Computed values

## diamond cubic Si (space group Fd-3m), N on Si's site next to Sn on Si's site, charge 0, spin 1/2, about C3v symmetry, nucleus: Si with 4 Si at 2.35 to 2.37 Å, 7.63 Å from the atom with the most spin, mean of 3 alike
DD-PBE0 on HSE06 geometries results
remark: rough, as it's sensitive to the k-mesh; the isotropic part lacks core polarization
²⁹Si isotropic hf coupling (A$_{xx}$ + A$_{yy}$ + A$_{zz}$)/3: -10.9 MHz
A$_{dip}$(²⁹Si) (A∥ = A$_{iso}$ + 2A_dip): -0.48 MHz